Computed values

Q: What does rev-vdW-DF2 give for the band of the bend of CH bonded to two C and Hf (the 6th highest in wavenumber of 6 such; 6 modes per cell) at the reacting site after the step O-H* + HfCp2Me2 → O-Hf(C5H5)2Me* + CH4 on (101)-oriented alpha-cristobalite SiO2 with 4.9 Q3 Si-OH surface sites per nm² (1.6 nm² cell) (remark: such values missed their lab check in r2SCAN+rVV10; the product may have lower forms)?
A: The intensity-weighted band center in the harmonic approximation is 796 1/cm.